compound & symmetry & case & theory & remark & result & expt. \\
\hline
MoN & P63/mmc & +1.6% uniaxial strain along [11-20] & DFT-PBE & - & density of states within about 0.2 eV of the Fermi energy 0.389 states/eV per atom & - \\
orthorhombic W₃GeSi₅ & Fmm2 & - & DFT-PBE & doubtful & density of states within about 0.2 eV of the Fermi energy 0.108 states/eV per atom & - \\
NbSe₂ & - & two-dimensional structure & DFT-PBEsol & - & density of states within about 0.2 eV of the Fermi energy 0.693 states/eV per atom & - \\
hexagonal MnNiP & P6̄2m & - & DFT-PBE & - & density of states within about 0.2 eV of the Fermi energy 0.640 states/eV per atom; degree of spin polarisation around EF -56.67 %; largest single-site spin moment (m_max) 2.414 Bohr magnetons & - \\
monoclinic NbMoSe₄ & Cm & - & r²SCAN+rVV10 & - & density of states within about 0.2 eV of the Fermi energy 0.540 states/eV per atom & - \\
tetragonal RhNiAl₂ & P4/mmm & under 4.5 GPa & DFT-PBE & - & density of states within about 0.2 eV of the Fermi energy 0.423 states/eV per atom; mean Fermi speed 4.745 10⁵ m/s & - \\
monoclinic PdNi₃Sn₄ & Pm & - & DFT (LDA) & - & density of states within about 0.2 eV of the Fermi energy 0.278 states/eV per atom & - \\
monoclinic NiZnAl₂ & P2₁/m & -1% (010) biaxial strain & DFT-PBE & - & density of states within about 0.2 eV of the Fermi energy 0.315 states/eV per atom; ΔE vs. the undeformed cell 1.538 meV/atom; half-trace of the in-plane stress tensor (compression negative) -1.787 GPa & - \\
rhombohedral BiFeO₃ & R3c & +1.5% (0001) biaxial strain & rSCAN & not the ground state & density of states within about 0.2 eV of the Fermi energy 0.249 states/eV per atom; degree of spin polarisation around EF -20.26 %; largest single-site spin moment (m_max) 4.093 Bohr magnetons & unstrained BiFeO3 (R3c): ordered moment 3.8 μB (for Fe, approximate) \\
fcc Ir & Fm-3m & at 5 GPa & rSCAN & - & density of states within about 0.2 eV of the Fermi energy 0.877 states/eV per atom; mean Fermi speed 8.224 10⁵ m/s & - \\
W3Mo2 & Fmmm & -2.4% biaxial strain in the (100) plane & DFT-PBE & - & density of states within about 0.2 eV of the Fermi energy 0.513 states/eV per atom; ΔE vs. the undeformed cell 34.04 meV/atom; half-trace of the in-plane stress tensor (compression negative) -14.22 GPa & - \\
NdIrAuSi3 & P-6m2 & - & LAK & - & density of states within about 0.2 eV of the Fermi energy 0.880 states/eV per atom; degree of spin polarisation around EF 63.25 %; largest single-site spin moment (m_max) 3.116 Bohr magnetons & - \\
orthorhombic PtAg₃ & Cmmm & - & PW91 & - & density of states within about 0.2 eV of the Fermi energy 0.322 states/eV per atom; mean Fermi speed 10.01 10⁵ m/s & - \\
orthorhombic ZrIrSi₂ & Pmn2₁ & at the lattice parameters of TiIrSi₂ & DFT-PBE & - & density of states within about 0.2 eV of the Fermi energy 0.429 states/eV per atom & - \\
trigonal InBSb₂ & P3m1 & under 6 GPa & r²SCAN+SOC & - & density of states within about 0.2 eV of the Fermi energy 0.424 states/eV per atom; mean Fermi speed 8.025 10⁵ m/s & - \\
trigonal Ru₂NiAl₃ & P3̄m1 & - & DFT-PBE & - & density of states within about 0.2 eV of the Fermi energy 0.240 states/eV per atom; isotropically averaged Drude plasma energy 4.887 eV; intraband plasma frequency ωp (E ∥ ab) 5.093 eV; ħω_p,c 4.447 eV; direction-averaged resistivity scaling figure of merit (ρ0λ) 15.14 10⁻¹⁶ Ω m²; resistivity–mean free path product in the basal plane 14.16 10⁻¹⁶ Ω m² & - \\